Hf2IrIn (P4/mmm) by r2SCAN meta-GGA => nearest-neighbour Hf–Ir distance 2.82 angstrom, shortest In–In bond length 3.05 angstrom
Ba2Ni3Fe8Sb2O22 (C2/m) by r2SCAN+U => effective density of states for holes at T = 300 K 8.5e+19 cm^-3, energy separation to the next valence band of the same spin 0.03 eV, absolute energy difference between the majority- and minority-spin VBMs 0.41 eV
Be(NO3)2·4H2O (I-42d) by r2SCAN+rVV10 => stiffness coefficient c11 43.4 GPa, stiffness coefficient c12 26.6 GPa, stiffness coefficient c13 18.2 GPa, stiffness coefficient c33 28.3 GPa, stiffness coefficient c44 7.4 GPa, stiffness coefficient c66 17.8 GPa
Na4Ho3TmSe8 (R-3m) by r2SCAN+rVV10 => valence-band hole effective mass within the ab plane 0.52 m₀, hole mass parallel to the c-axis 3.0 m₀
MgPt3Ga2 (P6/mmm) by r2SCAN meta-GGA => average volume per atom 17.8 Å³ per atom
YSF (R-3m) by HSE06 hybrid DFT => calculated minimum direct band gap 4.16 eV, calculated band gap in the presence of spin-orbit coupling 3.35 eV
ScPd6Au5 (Immm) by r2SCAN meta-GGA => DOS(E_F) (with SOC) 0.29 per eV per atom
C3H5F6FeN4O3P (P-1) by r2SCAN + SOC => SOC-induced valence-band spin splitting 0.00 meV, valence-band spin-splitting coefficient α 0.00 eV Å, spin splitting of the conduction band 0.00 meV, conduction-band spin-splitting coefficient α 0.00 eV Å